Computed values

Sn₄Ru₈Ta₃TiSr₂K (P4/mmm); r²SCAN+rVV10; enthalpy of formation: -0.5 eV/atom
Na3Cu(NO3)4 (R-3); r²SCAN+U+rVV10; density: 2.79 g cm⁻³; decomposition energy ΔE_d (compound minus competing phases): 35 meV per atom
Co₄Zr₃Si₄ (Immm); DFT (r2SCAN); highest magnetic moment on any atom: 0.99 Bohr magnetons; magnetization: 0.00 T; Fermi-level spin polarization magnitude: 0.00 %; energy change from FM to the most stable non-FM ordering: -20 meV per magnetic atom
Cs2BaSiO4 (P213); hybrid DFT (HSE06); calculated band gap E_g: 5.6 eV
(011̄8)-oriented ordered In₀.₂₅Ga₀.₇₅Te surface (R3m); r²SCAN+rVV10 (remark: may be polar); specific surface energy: 0.4 J/m²
Ba₂O (Ibam); DFT (r2SCAN) (remark: the magnetic order is undecided); net magnetization: 0.1 μB per atom
(001)-oriented B₂AsP surface (I4̄2d); DFT (r2SCAN); specific surface energy: 2.0 J/m²
Zn₆La₁₀O₂₁ (Pm); r²SCAN+U; enthalpy of formation: -3.0 eV/atom
Sn₄Sr₃As₅ (P3̄m1); r²SCAN+rVV10; density: 5.51 g cm⁻³; decomposition energy ΔE_d (compound minus competing phases): 44 meV per atom; cohesive energy E_c: 3.65 eV/atom; N(E_F): 0.26 per eV per atom
Sc6WO12 (R-3); DFT (r2SCAN); G: 83 GPa; Young's modulus: 217 GPa
BiHSe₂O₆ (Cc); r²SCAN+rVV10; K_0: 28 GPa
In₂TeS₂ (I4₁md); HSEsol; calculated smallest valence-to-conduction band separation at the same k-point: 2.51 eV; bandgap calculated with spin–orbit coupling (SOC): 2.38 eV; density: 4.50 g cm⁻³; decomposition energy ΔE_d (compound minus competing phases): 22 meV per atom
Os₂WNb₅ (R3̄m); DFT (r2SCAN); density: 12.91 g cm⁻³; decomposition energy ΔE_d (compound minus competing phases): 9 meV per atom; cohesive energy E_c: 7.30 eV/atom; N(E_F): 0.41 per eV per atom
TlLi₃F₆ (P2₁/c); DD-RSH-CAM with spin-orbit coupling; calculated DD-RSH-CAM E_g(min. direct) − E_g(fundamental): 0.00 eV
NaLaC₂N₄ (I422); r²SCAN+U, at the ground state's structure; Ce(III) 5d level depth below E_C (est.): 0.39 eV
(001)-oriented barium monogermanide surface (P2₁/c); DFT (r2SCAN); specific surface energy: 0.5 J/m²